DFT results

bare Ru(0001) slab, bis(cyclopentadienyl)dimethylhafnium adsorbed on a full inhibitor layer of acetylacetone (enol) (bound by Hacac → C5H7O2* + ½ H2; 2.5 per nm²), less one molecule per cell,, 1.57 nm² cell, gas at 10 Pa | transition-state theory on rev-vdW-DF2//r2SCAN+rVV10 (remark: not checked against measurements; with estimated vibrations) | log10 of the equilibrium fractional coverage by the intact molecule at 250 °C, ignoring reactions: -5.5
bare W(110) slab, tetrakis(dimethylamido)hafnium adsorbed on a full inhibitor layer of phenol (bound by phenol → C6H5O* + ½ H2; 2.7 per nm²), 1.48 nm² cell, gas at 10 Pa | transition-state theory on rev-vdW-DF2//r2SCAN+rVV10 (remark: not checked against measurements; with estimated vibrations) | log10 of the equilibrium fractional coverage by the intact molecule at 250 °C, ignoring reactions: -7.9
bare TiN(100), H2 adsorbed on a full inhibitor layer of benzotriazole (bound by benzotriazole → C6H4N3* + ½ H2; 5.0 per nm²), 1.78 nm² cell, gas at 10 Pa | transition-state theory on rev-vdW-DF2//r2SCAN+rVV10 (remark: r2SCAN+rVV10 missed its lab check on layers' densities and losses) | log10 of the equilibrium fractional coverage by the intact molecule at 250 °C, ignoring reactions: -9.4
m-HfO₂(1̄11) with surface hydroxyls present as bridging OH (2.3 nm⁻²) and terminal OH (2.3 nm⁻²), tetrakis(dimethylamido)hafnium adsorbed on a full inhibitor layer of (dimethylamino)trimethylsilane (bound by SiMe3(NMe2) + H* → SiC3H9* + C2H7N; 3.1 per nm²), less one molecule per cell,, 1.31 nm² cell, gas at 10 Pa | transition-state theory on ωB97M-V//r2SCAN+rVV10 (remark: not checked against measurements; the reference layer relaxed to a lower form; with estimated vibrations) | log10 of the equilibrium fractional coverage by the intact molecule at 250 °C, ignoring reactions: -8.1